DFT results

MACE-MPA-0 (machine-learned potential) predicts that Cd4HgS3Se2 in R3m has a volume of 28.0 Å³ per atom.
HSE06 gives a sheet of PdPtS2Se2 (biaxial strain ε_∥ = +0.8%) (remark: doubtful: the cell may not be fully relaxed) a calculated band gap of 1.97 eV.
PBE gives Cu4NaS3 in P4/mmm a volume of 16.6 Å³ per atom.
PBEsol predicts that IrNi2PtSi4 in Pm ((100) plane strained biaxially by +2.4%) has a longest distance from Ni to its first shell of neighbours of 2.973 Å and a strain normal to the (100) plane of -1.841 %.